Calculations on AlGa3P3Sb [R3m, rhombohedral] with GAM yield a C44 of 39.93 GPa, a Hill-averaged Poisson ratio of 0.220, a HV (empirical estimate) of 6.913 GPa, a speed of sound (longitudinal, polycrystalline) of 5.610 km s⁻¹, a polycrystalline transverse sound velocity of 3.363 km s⁻¹ and a Debye temperature (elastic) of 388.9 K.
Calculations on Cd2Sc2C [R-3m, rhombohedral] with PET-OMat-S (machine-learned potential) yield a C44 of 12.57 GPa, a Hill-averaged Poisson ratio of 0.324, a speed of sound (longitudinal, polycrystalline) of 4.059 km s⁻¹, a polycrystalline transverse sound velocity of 2.069 km s⁻¹ and a Debye temperature (elastic) of 256.3 K.
With MACE-MPA-0 (machine-learned potential), we obtain for BaCsN3O6 [R3, rhombohedral] a C44 of 4.88 GPa, a Hill-averaged Poisson ratio of 0.369, a speed of sound (longitudinal, polycrystalline) of 3.065 km s⁻¹, a polycrystalline transverse sound velocity of 1.397 km s⁻¹ and a Debye temperature (elastic) of 169.3 K.
With EAM (force field), we obtain for Al2CuPt [I-4m2, tetragonal] a C44 of 64.79 GPa, a Hill-averaged Poisson ratio of 0.352, a speed of sound (longitudinal, polycrystalline) of 4.796 km s⁻¹, a polycrystalline transverse sound velocity of 2.295 km s⁻¹ and a Debye temperature (elastic) of 316.3 K.
With PET-OMAD-S (machine-learned potential), we obtain for Ti3HfP2 [I4mm, tetragonal] a C44 of 81.13 GPa, a Hill-averaged Poisson ratio of 0.284, a speed of sound (longitudinal, polycrystalline) of 5.976 km s⁻¹, a polycrystalline transverse sound velocity of 3.280 km s⁻¹ and a Debye temperature (elastic) of 441.2 K.
With SevenNet-0 (machine-learned potential), we obtain for Sn2Au2CaSr [P-3m1, trigonal] a C44 of 12.55 GPa, a Hill-averaged Poisson ratio of 0.355, a speed of sound (longitudinal, polycrystalline) of 2.990 km s⁻¹, a polycrystalline transverse sound velocity of 1.416 km s⁻¹ and a Debye temperature (elastic) of 159.3 K.
Calculations on CdSrAg2Cl6 [R3, rhombohedral] with MACE-MPA-0 (machine-learned potential) yield a C44 of 5.34 GPa, a Hill-averaged Poisson ratio of 0.414, a speed of sound (longitudinal, polycrystalline) of 3.345 km s⁻¹, a polycrystalline transverse sound velocity of 1.283 km s⁻¹ and a Debye temperature (elastic) of 144.2 K.
Calculations on Bi2In2Se5 [P-3m1, trigonal] with BEEF-vdW yield a C44 of 8.23 GPa and a Hill-averaged Poisson ratio of 0.238.
Calculations on Si3GeSn2 [I-4m2] with GFN1-xTB (tight binding) yield a C44 of 32.43 GPa, a Hill-averaged Poisson ratio of 0.328, a HV (empirical estimate) of 4.134 GPa, a speed of sound (longitudinal, polycrystalline) of 5.027 km s⁻¹, a polycrystalline transverse sound velocity of 2.541 km s⁻¹ and a Debye temperature (elastic) of 287.3 K.
With PET-MAD-S 1.6 (machine-learned potential), we obtain for InCuAg [I4mm, tetragonal] a C44 of 53.29 GPa and a Hill-averaged Poisson ratio of 0.380.
With PET-MAD-S 1.6 (machine-learned potential), we obtain for SnTiZr [P4/nmm, tetragonal] a C44 of 67.73 GPa and a Hill-averaged Poisson ratio of 0.273.
Calculations on Au3Hf2Mg [P4/mmm, tetragonal] with SevenNet-l3i5 (machine-learned potential) yield a C44 of 32.76 GPa and a Hill-averaged Poisson ratio of 0.425.